Calculated properties

* KNaSr2Br6 in R3: DD-r2SCANH theoretical energy gap 7.44 eV
* HfTaSi, (001) film, about 7 Å thick (on the ordered crystal's own axes), with Zr for the outermost Hf: HSE06 theoretical energy gap 0.00 eV
* TiPdGe in P63mc: LDA theoretical energy gap 0.00 eV
* intermetallic Ta5NbMo6 (001) in Immm, no. 71, 20.3 Å thick film: HSE12s theoretical energy gap 0.00 eV
* scandium iridium oxide (ScIrO4) in P2_1/c, no. 14, (001) facet, 3.5 Å thick film: HISS theoretical energy gap 2.64 eV
* silver aluminium selenide in R-3m, no. 166: PBEsol theoretical energy gap 0.89 eV [lab value: AgAlSe2 (chalcopyrite, I-42d): band gap 2.55 eV]
* intermetallic Y2Ag2Sn (100) in P4/mbm, no. 127, 11.4 Å thick film: HSE06 theoretical energy gap 0.00 eV
* RaSb2O6 in C2/m, no. 12: HSE06 theoretical energy gap 4.57 eV
* RhNiSi4 in R-3m, (11-20) surface, 5.8 Å film: r2SCAN+rVV10 theoretical energy gap 0.00 eV
* manganese aluminum silicide (MnAlSi) in P4/nmm, no. 129, (001) facet, 5.7 Å thick film: HSE06 theoretical energy gap 0.00 eV
* BaSr3O4 in Amm2: GW (G₀W₀@HSE06) theoretical energy gap 3.94 eV
* nickel zirconium germanide (Ni2ZrGe2) in P4/nmm, no. 129, (100) facet, 5.7 Å thick film: HSE06 theoretical energy gap 0.00 eV
* Ca2Sc2Sb2P in I4/mmm, no. 139: PBEsol theoretical energy gap 0.00 eV
* BaO, (10-10) film, about 8 Å thick, with Ca for the outermost Ba: HISS+SOC theoretical energy gap 3.30 eV
* intermetallic W2RuNi (100) in I4/mmm, no. 139, 5.7 Å thick film: HSE06 theoretical energy gap 0.00 eV
* In6Al2Sb3P3As2 in Cm, no. 8: vdW-DF3-opt2 theoretical energy gap 0.00 eV
* Ag3Al7 in C2/m, (110) surface, 11.5 Å film: HSE06 theoretical energy gap 0.00 eV
* InGa5Te3Se3 in Cm, no. 8: HSE06+D3(BJ) theoretical energy gap 1.69 eV
* Ga5BN6 in P-62m, no. 189: HSE06 theoretical energy gap 3.09 eV
* intermetallic Ti3WIr2 (101) in P4/mmm, no. 123, 8.8 Å thick film: optPBE-vdW theoretical energy gap 0.00 eV
* intermetallic Mg2YAu2 (100) in I4/mmm, no. 139, 6.1 Å thick film: TM theoretical energy gap 0.00 eV
* strontium silver bismuth selenide (SrAgBiSe3) in P2_1/m, no. 11: r2SCAN theoretical energy gap 1.16 eV
* PtAsN in P2_13, no. 198: HSE06 theoretical energy gap 1.46 eV
* magnesium mercury selenide (MgHg2Se3) in Cm, no. 8: B3PW91 theoretical energy gap 1.13 eV